Computed values

Within WC, a (010)-oriented surface of monoclinic Hf₂S₃ (space group C2/m) (10.6 Å thick) is found to have a density of states within about 0.2 eV of the Fermi energy of 0.447 states/eV per atom. A (10-11)-oriented surface of rhombohedral Ca₄Ga₂Al (space group R-3m) (4.4 Å thick) was studied in DFT-r2SCAN, where its density of states within about 0.2 eV of the Fermi energy equals 0.993 states/eV per atom. A (001)-oriented slab of Ta₁₀Nb (t_film ≈ 7 Å, surface ∥ parent {510}_cubic, outermost Ta → W) was studied in DFT (LDA), where its density of states within about 0.2 eV of the Fermi energy equals 0.994 states/eV per atom. Within DFT-HSE06, tetragonal MoCoNi₂Si₅ (space group I-4m2) is found to have a density of states within about 0.2 eV of the Fermi energy of 0.270 states/eV per atom. The (100) surface of Y5PtSe4 (space group I4/mmm) (4.0 Å film) was studied in DFT-r2SCAN, where its density of states within about 0.2 eV of the Fermi energy equals 1.108 states/eV per atom. Within DFT-PBEsol, a (110)-oriented surface of monoclinic Pd₂NiAu₃Sn₆ (space group C2/m) (8.1 Å thick) is found to have a density of states within about 0.2 eV of the Fermi energy of 0.536 states/eV per atom. Within DFT-HSE06, the (110) surface of SrNiIn4 (space group Cmcm) (12.9 Å film) is found to have a density of states within about 0.2 eV of the Fermi energy of 0.342 states/eV per atom. orthorhombic CaLa₂Zn (space group Immm) was studied in DFT-r2SCAN, where its density of states within about 0.2 eV of the Fermi energy equals 0.894 states/eV per atom and its ⟨vF⟩ equals 3.367 10⁵ m/s. The (101) surface of Co2Al3 (space group I4/mmm) (8.6 Å film) was studied in HISS, where its density of states within about 0.2 eV of the Fermi energy equals 0.227 states/eV per atom, its spin polarisation in the vicinity of the Fermi level equals 21.64 % and its maximum local spin moment equals 1.687 μB. Within WC, a (100)-oriented surface of tetragonal PtCu₃ (space group I4/mmm) (5.6 Å thick) is found to have a density of states within about 0.2 eV of the Fermi energy of 0.343 states/eV per atom. A (110)-oriented slab of IrRh₄ (t_film ≈ 8 Å, surface ∥ parent {210}_cubic, outermost Rh → Cu) was studied in DFT-HSE06, where its density of states within about 0.2 eV of the Fermi energy equals 0.764 states/eV per atom. Within vdW-DF3-opt2, a (010)-oriented surface of orthorhombic ruthenium monoboride (space group Immm) (4.9 Å thick) is found to have a density of states within about 0.2 eV of the Fermi energy of 0.758 states/eV per atom.